Computed values

Si(100)-(2×1):H with one H bonded to each Si of every dimer, band of the antisymmetric deformation of CH3 bonded to Al (4 modes per cell) at the reacting site after the step Si-H* + AlMe3 → Si-AlMe2* + CH4, 1.2 nm² per periodic cell by r²SCAN+rVV10 (remark: the product may have lower forms) => harmonic wavenumber of the band's lowest mode 1421 cm-1, harmonic wavenumber of the band's highest mode 1435 cm-1
amorphous SiO2 with 4.1 OH per nm², band of the O-H stretch of OH bonded to Si (2 modes per cell), 1.5 nm² cell by r²SCAN+rVV10 (remark: such values missed their lab check in r2SCAN+rVV10; one small patch, and a learned potential made the glass) => harmonic wavenumber of the band's lowest mode 3837 cm-1, harmonic wavenumber of the band's highest mode 3860 cm-1, harmonic wavenumber (as seen by a field normal to the surface) 3858 cm-1, harmonic wavenumber (as seen by a field parallel to the surface) 3840 cm-1